Computed values

ωB97X-D3(BJ) predicts that gaseous Hf(OMe)4(SMe2) (name: (dimethyl sulfide)tetramethoxohafnium) has a Hirshfeld charge q(Hf) of 0.75 e, a lowest charge on any coordinated methoxy group from Hirshfeld population analysis of -0.25 e, a maximum Hirshfeld group charge q(OMe) of an individual methoxo ligand of -0.22 e and a Hirshfeld charge on the dimethyl sulfide ligand of 0.22 e.